Computed values

MgGeO$_{3}$ (space group R32, No. 155) was studied in PBEsol, where its long-wavelength refractive index (mean over directions) equals 1.951 and its birefringence (extraordinary less ordinary index) equals 0.036. When MgGeO3 (phase not stated) is measured, the refractive index is 1.755 (at 589 nm, middle principal value). Within PBEsol, ScInAl$_{2}$N$_{4}$ (space group I$\bar{4}$, No. 82) is found to have a long-wavelength refractive index (mean over directions) of 2.451 and a birefringence (extraordinary less ordinary index) of -0.054. ordered Ga$_{0.2}$Al$_{0.8}$P (space group I$\bar{4}$, No. 82) was studied in PBEsol, where its long-wavelength refractive index (mean over directions) equals 2.955. LaGa6AlN8 (space group P-42m) was studied in PBEsol, where its long-wavelength refractive index (mean over directions) equals 2.580. Within PBEsol, SrCaO2 (space group R-3m) is found to have a long-wavelength refractive index (mean over directions) of 1.973 and a birefringence (extraordinary less ordinary index) of 0.002. Within PBEsol, TlBiF$_{6}$ (space group R$\bar{3}$m, No. 166) (remark: doubtful: two programs disagree under PBEsol) is found to have a long-wavelength refractive index (mean over directions) of 1.726. Within PBEsol, LuSi$_{2}$NbO$_{8}$ (space group I$\bar{4}$, No. 82) is found to have a long-wavelength refractive index (mean over directions) of 2.232 and a birefringence (extraordinary less ordinary index) of -0.052. Within PBEsol, BaSr3S4 (space group P4/mmm) is found to have a long-wavelength refractive index (mean over directions) of 2.212 and a birefringence (extraordinary less ordinary index) of -0.002. Within PBEsol, Sc$_{2}$InAlN$_{4}$ (space group P3m1, No. 156) is found to have a long-wavelength refractive index (mean over directions) of 2.540. In$_{2}$ScAlO$_{6}$ (space group R$\bar{3}$, No. 148) was studied in PBEsol, where its long-wavelength refractive index (mean over directions) equals 2.168 and its birefringence (extraordinary less ordinary index) equals -0.183. Mg$_{2}$CuAlSe$_{4}$ (space group I$\bar{4}$2m, No. 121) was studied in PBEsol, where its long-wavelength refractive index (mean over directions) equals 2.513. Within PBEsol, LiNbO$_{2}$ (space group R3m, No. 160) is found to have a long-wavelength refractive index (mean over directions) of 2.905. CsKLa$_{2}$O$_{4}$ (space group P$\bar{6}$m2, No. 187) was studied in PBEsol, where its long-wavelength refractive index (mean over directions) equals 1.998 and its birefringence (extraordinary less ordinary index) equals -0.151. LaPbSbO$_{6}$ (space group P312, No. 149) was studied in PBEsol, where its long-wavelength refractive index (mean over directions) equals 2.125 and its birefringence (extraordinary less ordinary index) equals -0.161. GaAl$_{6}$P$_{7}$ (space group R3m, No. 160) was studied in PBEsol, where its long-wavelength refractive index (mean over directions) equals 2.936 and its birefringence (extraordinary less ordinary index) equals -0.009. Within PBEsol, Ca3SSe2 (space group P-3m1) is found to have a long-wavelength refractive index (mean over directions) of 2.377 and a birefringence (extraordinary less ordinary index) of -0.005. Within PBEsol, ordered CaSe$_{0.25}$Te$_{0.75}$ (space group Cmmm, No. 65) is found to have a long-wavelength refractive index (mean over directions) of 2.585. Sr$_{4}$AsBiO (space group I4mm, No. 107) was studied in LDA (remark: doubtful), where its long-wavelength refractive index (mean over directions) equals 3.134. Within PBEsol, CsCu$_{3}$Se$_{2}$ (space group P$\bar{3}$m1, No. 164) is found to have a long-wavelength refractive index (mean over directions) of 2.396. Mg$_{2}$CdZnO$_{4}$ (space group I$\bar{4}$2m, No. 121) was studied in PBEsol, where its long-wavelength refractive index (mean over directions) equals 2.049. Ca2MgPAs (space group Cmc21) was studied in PBEsol, where its long-wavelength refractive index (mean over directions) equals 2.962. Within PBEsol, KLiSe (space group P-6m2) is found to have a long-wavelength refractive index (mean over directions) of 1.994 and a birefringence (extraordinary less ordinary index) of -0.009. SrGaPO (space group P3m1, No. 156) was studied in PBEsol, where its long-wavelength refractive index (mean over directions) equals 2.686 and its birefringence (extraordinary less ordinary index) equals -0.636. RbLaF$_{4}$ (space group P4/mmm, No. 123) was studied in PBEsol, where its long-wavelength refractive index (mean over directions) equals 1.542 and its birefringence (extraordinary less ordinary index) equals -0.042.